Relaxed structures from a DFT study of these cases:
- Si on Ga's site with added H near the interface of Al2O3 on Al0.25Ga0.75N(0001)
- Si on Ga's site near the interface of Al2O3 on Al0.25Ga0.75N(0001)

They can include metastable forms and reference structures, such as a clean host or a free molecule. Learned potentials proposed many of the starting structures, and made any amorphous part.

A periodic cell (Al71Ga55H5N75O79Si, charge +1, net moment 1 μB), relaxed in r2SCAN:
286
Lattice="11.4785 0 0 -0.4415 11.47 0 -0.3357 -0.4538 23.5157" pbc="T T T"
N 3.486 0.88 0.02
N 5.572 3.171 0.045
N 2.524 3.994 0.121
N 10.941 4.787 0.109
N 7.832 5.488 0.069
N 0.796 10.086 0.069
N 0.349 1.674 0.207
N 8.716 2.392 0.157
N 4.706 6.286 0.206
N 6.911 8.589 0.19
N 6.531 0.157 0.326
N 1.728 7.074 0.281
N 10.032 7.838 0.337
N 3.94 9.325 0.26
N 9.11 10.919 0.337
Al 5.169 1.452 0.727
Ga 2.176 2.173 0.718
Ga 10.468 3 0.748
Ga 7.34 3.712 0.685
Ga 4.316 4.458 0.762
Ga 1.211 5.243 0.795
Ga 9.56 5.986 0.797
Ga 6.532 6.758 0.78
Al 3.481 7.568 0.841
Ga 0.35 8.348 0.848
Ga 2.557 10.618 0.762
Ga 10.951 11.33 0.816
Al 8.278 0.714 0.886
Ga 8.653 9.092 0.894
Al 5.657 9.831 0.864
N 5.163 1.381 2.677
N 2.144 2.157 2.699
N 10.506 2.958 2.711
N 7.388 3.713 2.693
N 4.306 4.481 2.727
N 6.513 6.79 2.744
N 3.39 7.552 2.731
N 2.538 10.657 2.733
N 8.235 0.669 2.771
N 1.226 5.286 2.753
N 9.595 5.99 2.753
N 0.383 8.293 2.799
N 8.706 9.088 2.813
N 5.65 9.882 2.757
N 10.942 11.357 2.77
Al 6.494 0.174 3.342
Al 3.434 0.923 3.334
Ga 5.627 3.183 3.313
Ga 2.54 3.961 3.332
Ga 4.74 6.273 3.345
Ga 10.041 7.787 3.329
Ga 3.859 9.355 3.347
Ga 0.36 1.69 3.353
Ga 8.726 2.463 3.353
Ga 10.937 4.736 3.372
Ga 7.817 5.487 3.351
Al 1.678 7.023 3.352
Ga 6.941 8.571 3.407
Ga 0.8 10.099 3.408
Ga 9.156 10.878 3.401
N 6.518 0.166 5.248
N 3.398 0.886 5.253
N 0.309 1.713 5.318
N 8.777 2.456 5.321
N 5.635 3.204 5.277
N 2.538 3.959 5.29
N 7.794 5.527 5.319
N 4.78 6.307 5.31
N 1.665 7 5.252
N 9.992 7.802 5.274
N 3.832 9.379 5.308
N 10.908 4.702 5.352
N 6.988 8.551 5.376
N 0.814 10.078 5.388
N 9.174 10.809 5.376
Ga 0.301 8.244 5.83
Ga 8.283 0.66 5.928
Ga 5.172 1.421 5.897
Ga 2.098 2.18 5.944
Al 10.495 2.948 5.944
Ga 7.404 3.711 5.909
Ga 4.311 4.496 5.882
Ga 1.218 5.224 5.938
Ga 9.579 6.013 5.896
Al 6.512 6.793 5.902
Ga 3.414 7.574 5.901
Al 8.742 9.049 5.915
Ga 5.627 9.859 5.914
Al 2.552 10.628 5.936
Ga -0.085 -0.088 5.971
N 4.27 4.496 7.83
N 6.506 6.799 7.794
N 0.083 7.825 7.761
N 2.652 10.69 7.832
N -0.068 0.049 7.926
N 8.31 0.663 7.895
N 5.205 1.463 7.851
N 2.072 2.225 7.93
N 10.48 2.943 7.86
N 7.446 3.687 7.869
N 1.25 5.155 7.918
N 9.55 6.071 7.904
N 3.38 7.635 7.863
N 8.872 8.951 7.868
N 5.606 9.857 7.869
H 0.372 8.814 8.101
Ga 5.638 3.246 8.443
Ga 4.727 6.303 8.41
Ga 6.956 8.587 8.443
Ga 6.515 0.184 8.509
Ga 3.456 0.982 8.53
Al 8.75 2.432 8.468
Al 2.586 3.949 8.485
Ga 10.897 4.73 8.505
Ga 7.776 5.498 8.478
Ga 1.681 6.948 8.499
Si 9.963 7.674 8.483
Al 3.853 9.388 8.483
Ga 9.246 10.874 8.519
Al 0.328 1.762 8.556
Ga 0.914 10.394 8.655
N 4.756 6.292 10.328
N 10.054 7.759 10.259
N 8.78 2.468 10.352
N 5.607 3.283 10.379
N 2.657 3.992 10.394
N 7.798 5.538 10.419
N 6.943 8.697 10.367
N 3.856 9.429 10.378
N 6.467 0.211 10.471
N 3.384 0.914 10.5
N 0.306 1.716 10.506
N 10.869 4.717 10.471
N 1.683 7.042 10.455
N 9.231 10.887 10.452
N 0.871 10.127 10.596
Ga 7.405 3.712 10.93
Ga 1.236 5.206 10.892
Al 4.385 4.572 10.993
Ga 6.49 6.864 10.968
Ga 3.49 7.613 10.977
Ga 8.744 9.115 10.967
Al 5.601 9.914 10.997
Ga 8.283 0.687 11.072
Ga 5.139 1.53 11.054
Ga 2.093 2.247 11.092
Al 10.454 2.948 11.059
Ga 0.351 8.295 11.091
Ga -0.069 -0.134 11.246
Ga 9.531 6.001 11.158
Al 2.589 10.632 11.166
H 8.335 0.673 12.605
O 4.754 4.779 12.746
O 1.173 5.005 12.713
O 6.609 7.349 12.722
O 5.351 9.91 12.735
O 7.343 3.369 12.757
O 3.876 7.486 12.775
O 9.109 8.926 12.764
O 4.74 2.041 12.863
O 10.409 2.991 12.875
O 2.615 10.801 12.948
O 1.875 2.442 13.003
O 9.025 6.118 12.977
O 0.224 7.88 12.978
O -0.258 10.758 13.028
Al 5.697 3.403 13.641
Al 8.171 7.652 13.551
Al 0.513 3.591 13.683
Al 5.331 8.292 13.704
Al 8.765 2.853 13.761
Al 3.991 6.038 13.805
Al 0.839 6.395 13.767
Al 10.583 9.198 13.948
Al 4.196 10.738 13.854
Al 3.322 2.183 14.008
Al 1.152 11.167 14.22
O 8.695 1.281 14.624
O -0.351 5.354 14.58
O 2.404 6.191 14.645
O 6.982 8.568 14.744
O 5.554 0.416 14.828
O 4.152 3.568 14.845
Al 9.347 5.707 14.79
O 5.112 6.779 14.912
O 4.265 9.307 14.877
O 3.098 0.713 15.023
O 9.619 7.606 14.961
O 0.449 0.8 15.092
O 6.699 2.923 15.092
O 9.042 3.959 15.055
O 0.749 9.631 15.11
O 9.466 10.194 15.099
Al 10.173 0.447 15.269
O 0.865 3.364 15.409
Al 7.054 1.098 15.453
O 7.534 5.859 15.495
Al 8.001 9.554 15.85
Al 6.521 7.237 16.009
Al 7.507 4.152 16.184
Al -0.11 4.752 16.333
Al 4.516 0.771 16.371
Al 2.355 6.369 16.419
O 7.273 11.021 16.424
Al 0.556 1.94 16.569
Al 4.352 3.886 16.593
Al 4.04 9.04 16.57
O 2.523 8.114 16.732
O 10.305 1.294 16.787
O 9.749 5.699 16.804
Al 0.992 9.114 16.774
O 0.731 6.174 16.859
Al 9.66 7.479 16.906
O 7.996 8.165 16.968
O 6.156 1.355 17.05
O 3.819 2.289 17.134
O 5.936 4.448 17.226
O 5.322 7.95 17.222
O 3.262 5.133 17.289
O 10.802 8.797 17.294
O 3.959 10.673 17.304
O -0.203 3.424 17.556
O 8.49 3.716 17.668
Al 7.161 0.302 17.95
O 1.516 1.337 18.005
Al 9.607 2.395 17.962
O 1.566 9.814 18.361
Al 9.078 5.259 18.561
O 8.484 1.121 18.666
Al 3.263 2.242 18.814
O 9.726 7.119 18.855
Al 5.068 7.585 18.945
Al 10.275 9.222 18.973
Al 1.521 -0.077 19.105
Al 5.888 4.553 19.053
O 5.9 10.714 19.101
O 2.105 3.603 19.212
Al 2.919 5.232 19.247
O 8.677 10.025 19.209
Al 4.085 10.576 19.224
O -0.634 10.933 19.182
Al 0.279 3.37 19.34
O 4.644 5.923 19.308
O 3.741 8.735 19.26
O 1.679 6.57 19.354
O 3.398 0.531 19.476
O 10.557 2.07 19.486
O 4.789 3.193 19.527
O 10.638 4.848 19.504
Al 1.942 8.373 19.525
Al 9.846 0.401 19.571
O 7.525 5.131 19.576
Al -0.186 6.582 19.699
Al 7.105 9.609 19.732
O 6.495 8.014 19.81
O 0.113 8.437 19.952
O 1.578 -0.345 21.024
O 6.703 1.984 21.223
O 0.541 3.527 21.22
O 3.032 5.045 21.178
O 3.98 10.529 21.198
O 9.291 0.527 21.298
O 2.041 8.586 21.348
O 3.399 2.205 21.43
Al 5.218 2.848 21.409
O 5.784 4.674 21.422
O 8.92 3.763 21.473
Al 7.579 5.044 21.51
O 10.812 6.291 21.464
O 7.229 9.675 21.504
Al 3.178 0.376 21.551
O 8.011 6.84 21.612
O 4.814 7.557 21.6
O 10.014 9.195 21.629
Al 0.466 9.517 21.629
Al 10.581 4.462 21.703
Al 8.322 2.033 21.771
Al 2.232 3.556 21.752
Al 6.616 7.99 21.755
Al 4.46 5.81 21.851
Al 3.663 8.92 21.908
Al 9.62 7.458 22.021
Al 8.742 10.395 22.031
H 0.003 1.191 22.7
H 6.226 -0.316 22.815
H 1.356 6.643 22.775

A periodic cell (Al71Ga55H5N75O79Si), relaxed in r2SCAN:
286
Lattice="11.4785 0 0 -0.4415 11.47 0 -0.3357 -0.4538 23.5157" pbc="T T T"
N 3.476 0.893 0.018
N 5.564 3.19 0.039
N 8.711 2.415 0.144
N 2.514 4.01 0.129
N 10.936 4.808 0.126
N 7.835 5.504 0.064
N 0.789 10.093 0.058
N 0.342 1.7 0.192
N 4.692 6.299 0.203
N 6.903 8.602 0.181
N 6.516 0.178 0.296
N 1.716 7.09 0.291
N 10.027 7.853 0.327
N 3.927 9.334 0.252
N 9.101 10.935 0.325
Al 5.157 1.47 0.729
Ga 2.168 2.188 0.728
Ga 7.336 3.733 0.691
Ga 10.46 3.018 0.757
Ga 4.308 4.473 0.772
Ga 1.206 5.263 0.821
Ga 9.556 6.014 0.821
Ga 6.523 6.766 0.772
Al 5.643 9.853 0.845
Ga 2.548 10.63 0.764
Ga 10.951 11.353 0.79
Al 8.26 0.736 0.861
Al 3.468 7.582 0.853
Ga 0.335 8.362 0.864
Ga 8.651 9.102 0.893
N 8.207 0.712 2.731
N 5.148 1.407 2.673
N 2.137 2.18 2.703
N 10.498 2.987 2.712
N 7.381 3.746 2.691
N 4.297 4.498 2.732
N 6.5 6.794 2.72
N 3.372 7.567 2.743
N 5.625 9.916 2.723
N 2.525 10.676 2.727
N 10.949 11.388 2.726
N 1.22 5.314 2.776
N 9.595 6.035 2.779
N 0.365 8.314 2.809
N 8.697 9.111 2.808
Al 6.482 0.197 3.336
Al 3.423 0.938 3.341
Ga 5.624 3.204 3.325
Ga 9.148 10.935 3.334
Ga 0.349 1.71 3.353
Ga 8.712 2.489 3.358
Ga 2.532 3.983 3.35
Ga 10.928 4.763 3.397
Ga 7.817 5.519 3.369
Ga 4.732 6.291 3.355
Al 1.657 7.057 3.394
Ga 10.033 7.833 3.402
Ga 6.903 8.589 3.358
Ga 3.847 9.377 3.354
Ga 0.783 10.122 3.406
N 6.5 0.191 5.234
N 9.173 10.922 5.245
N 3.384 0.894 5.262
N 0.303 1.739 5.313
N 8.767 2.501 5.311
N 5.639 3.227 5.286
N 2.534 3.98 5.305
N 7.815 5.571 5.337
N 4.774 6.318 5.315
N 1.628 7.049 5.303
N 6.905 8.557 5.269
N 3.807 9.397 5.301
N 10.907 4.733 5.37
N 9.97 7.893 5.374
N 0.792 10.114 5.367
Al 8.612 9.204 5.838
Ga 11.355 -0.072 5.942
Ga 8.265 0.685 5.942
Ga 5.162 1.436 5.902
Ga 2.085 2.193 5.949
Al 10.486 2.966 5.944
Ga 7.413 3.754 5.924
Ga 4.312 4.512 5.894
Ga 9.602 6.073 5.949
Al 6.515 6.832 5.895
Ga 3.414 7.595 5.914
Ga 5.618 9.883 5.93
Al 2.52 10.628 5.935
Ga 1.217 5.254 5.961
Ga 0.289 8.323 5.966
N 8.194 9.654 7.505
N 4.28 4.503 7.838
N 6.55 6.853 7.789
N 2.478 10.586 7.842
N -0.103 -0.07 7.909
N 8.216 0.876 7.886
N 5.13 1.47 7.854
N 2.047 2.214 7.931
N 10.504 2.897 7.861
N 7.452 3.789 7.883
N 1.283 5.193 7.942
N 3.432 7.615 7.874
N 5.426 9.93 7.869
N 9.739 6.038 7.958
N 0.299 8.192 7.983
H 9.257 8.502 8.324
Ga 5.644 3.25 8.436
Ga 4.785 6.305 8.408
Ga 6.872 8.716 8.39
Ga 9.088 10.976 8.443
Ga 6.485 0.21 8.474
Ga 3.38 0.904 8.509
Al 0.322 1.659 8.539
Al 8.74 2.528 8.481
Al 2.6 3.94 8.487
Ga 10.974 4.646 8.535
Ga 7.859 5.591 8.487
Ga 1.742 6.991 8.538
Al 3.781 9.382 8.49
Ga 0.735 10.074 8.559
Si 10.271 7.563 8.68
N 4.805 6.264 10.33
N 6.968 8.683 10.342
N 8.797 2.466 10.366
N 5.628 3.26 10.377
N 2.684 3.949 10.4
N 7.855 5.533 10.432
N 10.201 7.625 10.449
N 3.857 9.397 10.388
N 9.226 10.848 10.403
N 6.471 0.196 10.456
N 3.379 0.868 10.485
N 0.315 1.643 10.495
N 10.925 4.639 10.507
N 1.75 6.987 10.51
N 0.857 10.009 10.52
Ga 7.421 3.707 10.925
Ga 1.278 5.162 10.922
Ga 6.537 6.863 10.945
Ga 8.794 9.057 10.923
Ga 8.291 0.659 11.047
Ga 5.138 1.502 11.024
Al 4.412 4.549 10.987
Ga 3.543 7.578 10.988
Al 5.617 9.896 10.974
Ga 2.097 2.2 11.069
Al 10.48 2.884 11.068
Al 2.564 10.585 11.125
Ga -0.064 -0.215 11.18
Ga 9.585 5.92 11.226
Ga 0.432 8.222 11.202
H 8.361 0.653 12.582
O 4.766 4.757 12.747
O 1.194 4.969 12.749
O 6.635 7.328 12.714
O 5.369 9.882 12.72
O 4.742 2.023 12.847
O 7.352 3.358 12.759
O 3.904 7.458 12.79
O 9.134 8.898 12.752
O 10.424 2.952 12.891
O 2.612 10.775 12.922
O 1.877 2.401 12.99
O 9.027 6.069 13.025
O -0.227 10.712 12.987
O 0.282 7.858 13.079
Al 8.195 7.631 13.542
Al 5.703 3.381 13.626
Al 0.53 3.539 13.684
Al 5.357 8.267 13.693
Al 8.772 2.839 13.757
Al 4.015 6.011 13.814
Al 0.864 6.348 13.815
Al 4.201 10.703 13.819
Al 10.599 9.183 13.942
Al 3.329 2.166 13.989
Al 1.152 11.165 14.193
O 8.683 1.267 14.619
O -0.352 5.329 14.605
O 2.436 6.16 14.671
O 6.995 8.546 14.739
O 5.539 0.391 14.81
O 4.148 3.55 14.84
Al 9.346 5.683 14.821
O 5.136 6.755 14.918
O 4.276 9.285 14.864
O 3.084 0.708 15.014
O 0.432 0.804 15.047
O 9.617 7.593 14.977
O 6.685 2.904 15.091
O 9.036 3.93 15.069
O 0.759 9.658 15.127
O 9.473 10.185 15.084
Al 10.165 0.439 15.252
Al 7.04 1.077 15.434
O 0.89 3.346 15.415
O 7.541 5.836 15.536
Al 8.012 9.538 15.837
Al 6.531 7.226 16.013
Al 7.498 4.125 16.19
Al -0.096 4.734 16.34
Al 4.501 0.753 16.353
Al 2.37 6.356 16.436
O 7.27 11.001 16.408
Al 0.559 1.919 16.553
Al 4.351 3.865 16.587
Al 4.043 9.028 16.555
O 2.525 8.107 16.733
O 10.31 1.273 16.778
O 9.761 5.689 16.816
Al 0.999 9.12 16.777
O 0.746 6.152 16.868
Al 9.662 7.472 16.907
O 6.146 1.33 17.033
O 7.999 8.164 16.973
O 3.817 2.271 17.134
O 5.931 4.419 17.233
O 5.322 7.943 17.22
O 3.27 5.113 17.3
O 10.81 8.787 17.295
O 3.948 10.659 17.293
O -0.207 3.403 17.55
O 8.49 3.703 17.673
Al 7.16 0.285 17.931
Al 9.612 2.382 17.948
O 1.512 1.314 17.987
O 1.569 9.809 18.368
O 8.482 1.108 18.647
Al 9.076 5.249 18.558
Al 3.264 2.237 18.814
O 9.724 7.123 18.857
Al 5.064 7.582 18.943
Al 10.269 9.208 18.973
Al 1.515 -0.084 19.104
Al 5.884 4.549 19.057
O 5.893 10.707 19.088
O 2.094 3.59 19.21
Al 2.92 5.218 19.249
O 8.671 10.021 19.198
Al 4.076 10.571 19.216
O -0.639 10.922 19.182
Al 0.268 3.368 19.341
O 4.642 5.921 19.307
O 3.739 8.731 19.26
O 1.681 6.562 19.355
O 3.395 0.53 19.472
O 10.553 2.061 19.482
O 4.777 3.197 19.532
O 10.642 4.85 19.486
Al 1.941 8.366 19.526
Al 9.839 0.392 19.563
O 7.522 5.13 19.573
Al -0.187 6.577 19.695
Al 7.1 9.603 19.721
O 6.492 8.009 19.804
O 0.113 8.43 19.951
O 1.573 -0.343 21.02
O 6.7 2.001 21.215
O 0.531 3.532 21.224
O 3.029 5.039 21.175
O 3.971 10.531 21.192
O 9.277 0.53 21.287
O 2.037 8.586 21.344
O 3.388 2.208 21.432
Al 5.211 2.858 21.423
O 5.781 4.684 21.421
O 8.925 3.774 21.468
Al 7.579 5.052 21.513
O 10.806 6.29 21.459
O 7.221 9.679 21.491
Al 3.17 0.38 21.554
O 8.007 6.848 21.603
O 4.809 7.561 21.593
O 10.006 9.2 21.614
Al 0.462 9.517 21.626
Al 10.58 4.47 21.728
Al 8.32 2.045 21.765
Al 2.223 3.559 21.763
Al 6.611 7.995 21.754
Al 4.452 5.816 21.852
Al 3.655 8.923 21.906
Al 9.616 7.463 22.016
Al 8.732 10.399 22.024
H 0.002 1.236 22.685
H 6.199 -0.288 22.785
H 1.342 6.656 22.786

A periodic cell (Al71Ga55H5N75O79Si), relaxed in r2SCAN:
286
Lattice="11.4785 0 0 -0.4415 11.47 0 -0.3357 -0.4538 23.5157" pbc="T T T"
N 3.487 0.887 0.017
N 5.573 3.18 0.039
N 2.525 4 0.127
N 10.947 4.797 0.111
N 7.838 5.498 0.064
N 0.797 10.094 0.061
N 0.353 1.682 0.2
N 8.719 2.401 0.152
N 4.708 6.291 0.207
N 6.915 8.594 0.184
N 6.531 0.166 0.317
N 1.732 7.08 0.277
N 10.037 7.844 0.327
N 3.941 9.329 0.258
N 9.11 10.924 0.329
Al 5.169 1.461 0.727
Ga 2.178 2.179 0.729
Ga 10.474 3.008 0.747
Ga 7.342 3.724 0.687
Ga 4.319 4.465 0.772
Ga 1.216 5.255 0.809
Ga 9.565 5.998 0.804
Ga 6.536 6.765 0.784
Al 3.482 7.572 0.848
Ga 0.354 8.355 0.847
Ga 2.558 10.626 0.762
Ga 10.952 11.34 0.811
Al 8.279 0.721 0.88
Ga 8.66 9.095 0.896
Al 5.66 9.837 0.86
N 5.162 1.397 2.67
N 2.146 2.169 2.706
N 10.516 2.975 2.701
N 7.387 3.737 2.686
N 4.309 4.492 2.733
N 6.517 6.803 2.741
N 3.389 7.557 2.736
N 5.652 9.893 2.746
N 2.539 10.672 2.725
N 8.235 0.687 2.759
N 1.232 5.307 2.765
N 9.604 6.011 2.758
N 0.393 8.31 2.788
N 8.718 9.092 2.81
N 10.94 11.372 2.756
Al 6.493 0.188 3.335
Al 3.437 0.933 3.344
Ga 8.73 2.488 3.339
Ga 5.632 3.194 3.326
Ga 2.542 3.976 3.347
Ga 3.857 9.366 3.343
Ga 0.357 1.698 3.36
Ga 10.942 4.75 3.381
Ga 7.825 5.51 3.365
Ga 4.747 6.286 3.359
Al 1.675 7.048 3.379
Ga 10.066 7.806 3.354
Ga 6.947 8.585 3.41
Ga 0.797 10.117 3.406
Ga 9.153 10.89 3.397
N 6.512 0.182 5.226
N 3.4 0.893 5.263
N 0.302 1.721 5.322
N 8.786 2.506 5.284
N 5.644 3.215 5.286
N 2.54 3.976 5.301
N 7.814 5.566 5.33
N 4.793 6.321 5.319
N 1.652 7.042 5.286
N 10.041 7.831 5.294
N 3.819 9.387 5.288
N 10.921 4.721 5.353
N 6.995 8.573 5.362
N 0.803 10.121 5.364
N 9.156 10.827 5.353
Ga 8.278 0.709 5.893
Ga 5.179 1.423 5.922
Al 10.499 2.968 5.944
Ga 7.416 3.745 5.916
Ga 4.321 4.508 5.896
Ga 1.224 5.253 5.95
Ga 9.609 6.048 5.915
Al 6.525 6.828 5.93
Ga 3.423 7.587 5.917
Ga 0.324 8.321 5.931
Al 8.754 9.06 5.923
Ga 5.617 9.873 5.903
Al 2.536 10.629 5.931
Ga 11.359 -0.08 5.986
Ga 2.093 2.186 5.951
N 8.298 0.825 7.802
N 4.275 4.498 7.836
N 6.529 6.856 7.814
N 8.918 8.915 7.822
N 5.518 9.857 7.821
N 2.518 10.589 7.833
N 11.359 -0.054 7.942
N 5.179 1.427 7.87
N 2.053 2.218 7.927
N 10.508 2.95 7.858
N 7.452 3.762 7.87
N 1.258 5.223 7.926
N 9.668 6.145 7.911
N 3.396 7.62 7.871
N 0.22 8.26 7.934
Al 8.754 2.499 8.448
Ga 5.639 3.228 8.437
Ga 4.759 6.312 8.417
Ga 6.584 0.138 8.516
Ga 3.405 0.912 8.512
Al 0.315 1.687 8.545
Al 2.58 3.959 8.477
Ga 10.926 4.739 8.511
Ga 7.823 5.58 8.474
Ga 1.668 7.037 8.514
Si 10.071 7.782 8.486
Ga 6.986 8.712 8.491
Al 3.829 9.375 8.469
Ga 0.751 10.112 8.548
Ga 9.068 10.879 8.55
H 7.483 10.383 9.05
N 8.782 2.473 10.336
N 4.756 6.27 10.336
N 10.06 7.767 10.279
N 5.606 3.271 10.375
N 2.654 3.975 10.388
N 7.814 5.532 10.416
N 6.922 8.631 10.435
N 3.856 9.411 10.371
N 6.451 0.213 10.501
N 3.364 0.886 10.485
N 0.308 1.692 10.495
N 10.879 4.707 10.477
N 1.69 7.025 10.48
N 0.851 10.042 10.506
N 9.256 10.903 10.515
Ga 7.407 3.707 10.912
Ga 1.244 5.194 10.892
Ga 5.123 1.512 11.033
Al 10.458 2.93 11.043
Al 4.381 4.555 10.983
Ga 6.489 6.831 10.99
Ga 3.499 7.597 10.979
Ga 8.728 9.125 10.976
Al 5.602 9.899 10.998
Ga 8.28 0.689 11.073
Ga 2.088 2.226 11.064
Ga 9.538 6.005 11.144
Ga 0.34 8.259 11.113
Al 2.56 10.596 11.116
Ga -0.042 -0.17 11.212
H 8.319 0.777 12.607
O 4.741 4.761 12.744
O 1.173 4.982 12.718
O 5.35 9.878 12.739
O 7.339 3.376 12.751
O 6.595 7.279 12.766
O 3.872 7.466 12.784
O 9.101 8.908 12.779
O 4.732 2.029 12.855
O 10.412 2.972 12.867
O 2.605 10.777 12.915
O 1.871 2.418 12.989
O 9.037 6.106 12.977
O 0.221 7.858 13.003
O -0.222 10.717 13.003
Al 8.165 7.627 13.549
Al 5.693 3.391 13.622
Al 8.764 2.832 13.737
Al 0.518 3.556 13.668
Al 5.325 8.268 13.704
Al 3.987 6.017 13.808
Al 0.837 6.369 13.77
Al 4.185 10.715 13.831
Al 10.583 9.182 13.934
Al 3.32 2.17 13.99
Al 1.155 11.147 14.198
O 8.694 1.276 14.641
O -0.354 5.344 14.592
O 2.399 6.172 14.652
O 6.973 8.553 14.75
O 5.548 0.39 14.817
O 4.138 3.556 14.84
Al 9.344 5.69 14.781
O 5.093 6.758 14.935
O 4.249 9.292 14.872
O 3.095 0.697 15.007
O 9.031 3.941 15.04
O 9.611 7.589 14.973
O 0.444 0.786 15.071
O 6.681 2.907 15.085
O 0.758 9.627 15.116
O 9.47 10.181 15.094
Al 10.17 0.434 15.266
Al 7.045 1.082 15.44
O 0.863 3.345 15.401
O 7.532 5.844 15.503
Al 8.003 9.536 15.842
Al 6.515 7.222 16.009
Al 7.504 4.133 16.172
Al -0.11 4.736 16.33
Al 4.511 0.753 16.355
Al 2.355 6.351 16.422
O 7.272 11.003 16.417
Al 0.558 1.921 16.556
Al 4.353 3.87 16.583
Al 4.035 9.026 16.563
O 2.52 8.097 16.742
O 10.315 1.267 16.791
O 9.749 5.683 16.809
Al 0.994 9.108 16.774
O 0.738 6.143 16.88
Al 9.657 7.465 16.899
O 6.151 1.335 17.04
O 7.995 8.157 16.973
O 3.821 2.273 17.129
O 5.935 4.429 17.223
O 5.321 7.947 17.225
O 3.268 5.117 17.291
O 10.806 8.78 17.293
O 3.953 10.66 17.299
O -0.206 3.405 17.549
O 8.489 3.699 17.66
Al 7.162 0.287 17.937
O 1.517 1.323 17.995
Al 9.611 2.381 17.952
O 1.568 9.807 18.362
Al 9.079 5.244 18.552
O 8.484 1.109 18.657
Al 3.266 2.235 18.808
O 9.727 7.114 18.855
Al 5.067 7.58 18.945
Al 5.889 4.545 19.047
Al 10.273 9.206 18.97
Al 1.52 -0.085 19.102
O 5.898 10.706 19.094
O 2.103 3.592 19.207
Al 2.924 5.22 19.244
O 8.677 10.017 19.203
Al 4.082 10.57 19.218
O -0.635 10.92 19.181
Al 0.277 3.362 19.335
O 4.647 5.917 19.304
O 3.742 8.73 19.263
O 1.685 6.561 19.36
O 3.399 0.527 19.473
O 10.557 2.06 19.483
O 4.787 3.191 19.526
O 10.641 4.84 19.494
Al 1.944 8.365 19.525
Al 9.845 0.39 19.565
O 7.527 5.122 19.57
Al -0.183 6.572 19.69
Al 7.105 9.601 19.725
O 6.494 8.008 19.808
O 0.115 8.428 19.949
O 1.578 -0.344 21.019
O 6.705 1.989 21.22
O 0.542 3.524 21.219
O 3.037 5.037 21.176
O 3.978 10.528 21.195
O 9.287 0.525 21.291
O 2.042 8.587 21.346
O 3.398 2.204 21.43
Al 5.219 2.851 21.415
O 5.787 4.676 21.421
O 8.926 3.764 21.47
Al 7.583 5.045 21.51
O 10.813 6.287 21.456
O 7.229 9.674 21.496
Al 3.178 0.377 21.551
O 8.013 6.841 21.603
O 4.814 7.556 21.598
O 10.014 9.195 21.619
Al 0.466 9.518 21.626
Al 10.586 4.463 21.709
Al 8.325 2.035 21.769
Al 2.232 3.554 21.759
Al 6.617 7.989 21.755
Al 4.461 5.809 21.855
Al 3.663 8.92 21.908
Al 9.623 7.457 22.015
Al 8.741 10.393 22.027
H 0.015 1.202 22.694
H 6.223 -0.306 22.806
H 1.362 6.644 22.772
